DFT results

orthorhombic Ag2K2S4Si in Fddd by DFT-r2SCAN → hull distance 0.0 meV atom⁻¹, crystal binding energy relative to isolated atoms 3.58 eV atom⁻¹, mass density 3.39 g/cm^3
Li6PaO6 in R-3m by DFT-r2SCAN → density of states at the Fermi level 0.20 per eV per atom
monoclinic C12H14N2 in P21 by r2SCAN+rVV10 → mean atoms-in-molecules (AIM) basin volume for C 10.4 Å^3, mean atoms-in-molecules (AIM) basin volume for H 6.4 Å^3, mean atoms-in-molecules (AIM) basin volume for N 14.3 Å^3
Cu2Au6Al in C2/m by DFT-r2SCAN → mean Bader charge on copper atoms 0.36 e, mean Bader charge on gold atoms -0.45 e, mean Bader charge on aluminum atoms 1.95 e
tetragonal CoPt2Zr in P4/mmm by DFT-r2SCAN → largest sphere-integrated spin magnetisation 1.64 Bohr magnetons
Mg2RhHg2 in I4/mmm by DFT-r2SCAN → N_4d(E_F) of Rh in states/(eV·Rh atom) 0.43, N_5d(E_F) of Hg in states/(eV·Hg atom) 0.009
rhombohedral Cs2F12RhZn3 in R-3m by DFT-r2SCAN → mean Bader charge on cesium atoms 0.95 e, mean Bader charge on zinc atoms 1.55 e, mean Bader charge on rhodium atoms 1.97 e, mean Bader charge on fluorine atoms -0.71 e
monoclinic La6Ni3Zn in P21/m by DFT-r2SCAN → closest Ni–Ni contact distance 2.47 Å, distance between the nearest lanthanum and nickel atoms 2.76 Å, distance between the nearest lanthanum and zinc atoms 3.10 Å
tetragonal Ca2OSc2Si2 in I4/mmm by DFT-r2SCAN → interband contribution to ε_2 at 3 eV 11, interband contribution to ε_2 at 5 eV 5.6
monoclinic CoO5Rb6Zn in Cm by r2SCAN+U → absolute difference between majority- and minority-spin VBM energies 0.16 eV, conduction band edge splitting ΔE_c between spin channels 0.21 eV
orthorhombic NiSe4Sn in Imma by DFT-r2SCAN → calculated band gap 0.00 eV
monoclinic Cu3Ni2Pt2 in C2/m by DFT-r2SCAN → C44 103 GPa, C55 60.0 GPa, C66 98.6 GPa, C15 -28.0 GPa, C25 -0.3 GPa, C35 24.5 GPa